HISS run on Ta3ZnN in Cmcm finished: atomic volume = 14.0 A^3/atom
PBEsol run on Fe6PdPt in Fm-3m finished: DOS within ~0.2 eV of E_F = 1.101 states/eV per atom, spin polarization around the Fermi energy = -57.84 %, polycrystalline shear modulus in the Voigt-Reuss-Hill approximation = 45.15 GPa, VRH Young's modulus = 124.9 GPa, c11 = 198.9 GPa, c12 = 167.2 GPa